We ran DFT-r2SCAN on an O atom (bonded to 2 In, 1 Ga and 1 Zn; 3.16 Å from the defect) at an O vacancy (charge 0; the missing O was bonded to 3 In; nearest metals In at 1.7 Å, In at 2.1 Å, In at 2.4 Å, Ga at 2.9 Å and Ga at 3.5 Å) in a-InGaZnO4 cooled at a rate of 3 × 10¹² K/s (remark: such values missed their lab check; a learned potential made the glass; the sign means little, as η is near 1) and found that its ¹⁷O quadrupolar coupling constant C_Q is -1.57 MHz and its electric field gradient asymmetry parameter is 0.98.